Simulation summary

Calculations on the reaction Ru(acac)2(CO)2* → Ru(acac)2(CO)* + CO* on Al-terminated RuAl(100) precovered with 1.9 acac per nm² (1.61 nm² cell, acac: acetylacetonate) with harmonic transition-state theory on r2SCAN+rVV10//rev-vdW-DF2 (remark: the same calculation in rev-vdW-DF2 missed its lab check on clean surfaces' barriers; the barrier may be too high, as the path starts above the reactants' lowest state; the saddle has no imaginary mode on a rigid slab; may be too fast, as any rise to the separated fragments isn't counted) yield a base-10 logarithm of the forward reaction rate constant in s⁻¹ at 200 °C of -2.9, a base-10 logarithm of the forward reaction rate constant in s⁻¹ at 300 °C of -0.2 and a base-10 logarithm of the forward reaction rate constant in s⁻¹ at 400 °C of 1.8.

With LDA, we obtain for t-phase HfO2 (space group P42/nmc) with 6.25 cation% Si (clamped to the polar phase's (001) plane at +2% biaxial strain, in its own lowest orientation, one quasi-random Hf30Si2O64 cell) (remark: not checked against measurements; the tetragonal cell is distorted, and is tetragonal only on average) a shortest cell edge in the pseudocubic setting of 4.951 Å, an intermediate pseudocubic lattice constant of 5.047 Å and a long-axis lattice parameter of the pseudocubic cell of 5.311 Å.